| compound | space group | method | calculated E_gap [eV] |
|---|---|---|---|
| Ba₂SrMoO₆ | P2₁/c, No. 14 | r2SCAN+U | 2.7 |